DFT results

We ran rev-vdW-DF2 on the band of the wag of CH2 bonded to C and N (mixed with the umbrella of CH3 bonded to C; 2 modes per cell) at the reacting site before the step N-Hf(NH2)(NEtMe)2* + NH3 → N-Hf(NH2)2(NEtMe)* + HNEtMe (earlier: Hf(NEtMe)4 binds at N-H and loses NEtMe as HNEtMe, then NH3 replaces the grafted group's NEtMe with NH2, releasing HNEtMe) on β-Si$_{3}$N$_{4}$(0001) with 6.0 NH$_{2}$/nm² and 6.0 NH/nm² (cell area 1.5 nm²) (remark: such values missed their lab check in r2SCAN+rVV10) and found that its harmonic wavenumber (intensity-weighted mean) is 1348 cm-1.
We ran PBEsol on HSE06 geometries on substitutional Au on the Si site (Au$_{Si}$) in zinc-blende SiGe [F$\bar{4}$3m] (an ordered alloy, charge +1, spin 1, about C1 symmetry, nucleus: Si with 4 Ge at 2.39 to 2.40 Å, 3.96 Å from the atom with the most spin) (remark: the ground state is unsure; the isotropic part lacks core polarization) and found that its isotropic ²⁹Si hyperfine coupling a is -4.64 MHz and its axial ²⁹Si hyperfine coupling b (A∥ = a + 2b) is -1.73 MHz.
We ran transition-state theory with Eckart tunneling on PW6B95-D3(BJ)//ωB97X-D3(BJ) on the protonolysis reaction WBr4F(g) + HF(g) → WBr3F2(g) + HBr(g) (remark: the same calculation in ωB97M-V missed its lab check on rates; strong spin-orbit coupling is left out) and found that its log10 of the rate constant in cm³ molecule⁻¹ s⁻¹ (100 °C, high-pressure limit) is -15.2, its log10 of the rate constant in cm³ molecule⁻¹ s⁻¹ (200 °C, high-pressure limit) is -14.7, its log10 of the rate constant in cm³ molecule⁻¹ s⁻¹ (300 °C, high-pressure limit) is -14.4 and its log10 of the rate constant in cm³ molecule⁻¹ s⁻¹ (400 °C, high-pressure limit) is -14.2.
We ran ωB97M-V/C-PCM//B3LYP-D4 on the aqueous oxidation of the Ge-Si bond of Ge(SiH3)(OH)2-SiH3 (a cluster model of SiGe) by H2O2 (no further explicit waters, etchant at 1 mol/L, an alternative to the lowest path found, multistep oxidation) (remark: this method missed its lab check; ωB97M-V's barriers for Ge and SiGe are far above those from measured etch rates) and found that its Gibbs energy barrier at 25 °C (largest rise from the reactants or any minimum reached first) is 123.9 kJ/mol.
We ran DD-PBE0 on HSE06 geometries on the S-Cu pair (S$_{O}$–Cu$_{Zn}$) in ZnO (charge 0, spin 1/2, about Cs symmetry, nucleus: O with 3 Zn at 1.94 Å and 1 Cu at 2.12 Å, 2.12 Å from the atom with the most spin) and found that its quadrupole coupling eQVzz/h of ¹⁷O is 1.89 MHz and its net spin on the atom (in its Voronoi cell) is 0.004 electrons.
We ran LC-ωPBE-D3(BJ)/SMD//B3LYP-D4 on the aqueous oxidation of the Si-B bond of Si(OH)3-BH3⁻ (a cluster model of boron-doped silicon) by HO2⁻ (one-step oxidation, [etchant] = 1 M, 3 extra explicit H2O) (remark: this method missed its lab check; the change with temperature is unreliable; continuum solvation is poor at so high a charge) and found that its log10 of the Eyring rate per bond in s⁻¹ (80 °C, 1 mol/L of etchant) is -4.5.
We ran rev-vdW-DF2//r²SCAN+rVV10 on the reaction S(g) → S(surface) on ZrN(100) slab, initially bare, with S surface coverage of 19.1 atoms per square nanometre (0.84 nm² surface cell) (remark: not checked against measurements; a rebuilt layer, which a real surface needn't reach; the slab may be too thin) and found that its mean reaction energy (from zero up to this coverage) is -3.72 eV.
When the Si_2Ge≡Ge• dangling bond with added Cl, near the SiO$_{2}$/relaxed Si$_{0.5}$Ge$_{0.5}$(001) interface (z = 0.5 Å into Si$_{0.5}$Ge$_{0.5}$, with z = 0 at interface 2) is calculated with DFT-r2SCAN (remark: one site in one model; the site was built around H, so may be tight; a lower structure may be missing; not checked against measurements), the passivation reaction energy (negative if exothermic) exchanging atoms with Cl2 molecules (Fermi level at mid-gap of Si0.5Ge0.5) is -1.74 eV and the passivation reaction energy (negative if exothermic) from HCl, releasing 1/2 H2 (Fermi level at mid-gap of Si0.5Ge0.5) is -0.78 eV.
We ran r²SCAN+rVV10 on the etch step (*O)SiF3 + Cl2(g) → *OCl + SiClF3(g) (Cl2 breaking the last Si-O back bond; once the site has reacted with 2 HF) on am-SiO$_{2}$ with 4.1 F per nm² of surface (initial Si site coordination: 3 F at 1.56/1.57/1.57 Å + 1 O at 1.60 Å, A$_{cell}$ = 1.45 nm²) (remark: not checked against measurements; one patch of a glass that a learned potential made; one site of one small amorphous model; the surface is metastable, as it has a lower form) and found that its adsorption energy before reaction (negative if bound) is -0.25 eV, its reaction energy (from the separated reactants to the separated products) is 1.79 eV, its reaction energy (from the separated reactants to the separated products, at the best site found) is 1.42 eV and its reaction energy (from the separated reactants to the adsorbed products, before desorption) is 1.47 eV.
We ran HSE06 on r²SCAN geometries on a Ga atom (bonded to 4 O; 3.83 Å from the defect) at an O vacancy (charge 0; the missing O was bonded to 2 Ga and 2 Zn; nearest metals Ga at 1.2 Å, Ga at 1.6 Å, Zn at 2.4 Å, Zn at 2.4 Å and Zn at 3.4 Å) in amorphous Ga-Zn-O with Ga:Zn = 1:1 (remark: such values missed their lab check; a learned potential made the glass) and found that its quadrupole coupling C_Q of ⁷¹Ga is 26.8 MHz.
We ran LC-ωPBE-D3(BJ)/SMD//B3LYP-D4 on the oxidation of the Si–Si bond in the silicon cluster model Si(SiH$_{3}$)(OH)$_{2}$-SiH$_{3}$ by HO$_{2}$⁻ in aqueous solution (stepwise oxidation, etchant concentration 1 mol/L, no extra explicit H2O) (remark: this method missed its lab check; with so few waters the separated reactants lie too high, so the etchant seems too reactive) and found that its Gibbs energy of the reactant complex relative to the separated reactants (25 °C) is -24.6 kJ/mol, its Gibbs energy of the first transition state relative to the separated reactants (Si-O forms and H transfer, 25 °C) is 5.8 kJ/mol, its Gibbs energy of the intermediate relative to the separated reactants (adduct, 25 °C) is -24.1 kJ/mol, its Gibbs energy of the second transition state relative to the separated reactants (Si-O forms, Si-Si breaks and O-O breaks, 25 °C) is 3.4 kJ/mol and its Gibbs energy of the product complex relative to the separated reactants (25 °C) is -564.7 kJ/mol.
We ran DFT-HSE06 on the C-Al pair (C$_{Si}$–Al$_{Si}$) in 3C-SiC (global-minimum configuration found for each charge state) (remark: not checked against measurements) and found that its change in formation energy at a hydrostatic volume change of -1.5% (charge 0) is -139 meV, its change in formation energy at a hydrostatic volume change of +1.5% (charge 0) is 132 meV, its change in formation energy at -2% biaxial strain in the (001) plane in the most favourable orientation (charge 0) is -328 meV, its change in formation energy at +2% biaxial strain in the (001) plane in the most favourable orientation (charge 0) is 133 meV, its change in formation energy at -1% strain under uniaxial stress along [110] in the most favourable orientation (charge 0) is -101 meV and its change in formation energy at +1% strain under uniaxial stress along [110] in the most favourable orientation (charge 0) is 36 meV.
We ran HSE06 on r²SCAN geometries on an O atom (bonded to 1 Ga and 2 Zn; 3.99 Å from the defect) at interstitial H (charge +1; as a hydroxyl; nearest metals Ga at 2.3 Å, In at 2.8 Å, Ga at 3.0 Å, Zn at 3.1 Å and Ga at 3.2 Å) in amorphous In-Ga-Zn oxide (In:Ga:Zn = 1:4:1) (remark: such values missed their lab check; a learned potential made the glass; includes a lasting rearrangement of the glass) and found that its quadrupole coupling C_Q of ¹⁷O is 4.43 MHz.
When the oxidative addition of GeH$_{4}$ to Pt(CH$_{3}$)$_{2}$(cod) in the gas phase, giving PtH(GeH$_{3}$)(CH$_{3}$)$_{2}$(cod) (cod: 1,5-cyclooctadiene) is calculated with transition-state theory with Eckart tunneling on PW6B95-D3(BJ)//ωB97X-D3(BJ) (remark: the same calculation in ωB97M-V missed its lab check on rates; may be far slower at low pressure), the log10 of the rate constant in cm³ molecule⁻¹ s⁻¹ (100 °C, high-pressure limit) is -23.9, the log10 of the rate constant in cm³ molecule⁻¹ s⁻¹ (200 °C, high-pressure limit) is -21.9, the log10 of the rate constant in cm³ molecule⁻¹ s⁻¹ (300 °C, high-pressure limit) is -20.5 and the log10 of the rate constant in cm³ molecule⁻¹ s⁻¹ (400 °C, high-pressure limit) is -19.6.
When indium vacancy with 2 incorporated hydrogen atoms near the interface of amorphous HfO$_{2}$ on amorphous In$_{2}$O$_{3}$ (3.0 Å deep in a-In$_{2}$O$_{3}$, measured from interface 1) is calculated with DFT-HSE06 (remark: one site in one model; the glass itself may hold the carrier; includes a wider rearrangement of the stack; this method missed its lab check), the transition level above valence band of amorphous In2O3 (+5/+3) is 0.96 eV, the transition level above valence band of amorphous In2O3 (+5/+1) is 0.90 eV, the transition level above valence band of amorphous In2O3 (+3/+1) is 0.85 eV and the transition level above valence band of amorphous In2O3 (+1/-1) is 1.95 eV.
When the gas-phase dissociative electron attachment e⁻ + B(NH2)(NHtBu)2 → B(NH2)(NHtBu) + NHtBu⁻ is calculated with B2GP-PLYP-D3(BJ)//ωB97X-D3(BJ) (remark: not checked against measurements), the thermochemical threshold energy at 0 K is 4.18 eV.